{"compound": "cubic sodium auride", "space_group": "Fd3̄m", "system": "lattice fixed to that of NaIn", "method": "PBE", "theoretical E_gap [eV]": 0.0}
{"compound": "rhombohedral Mg₂SnGeO₆", "space_group": "R3", "method": "PBE+D3", "theoretical E_gap [eV]": 2.4}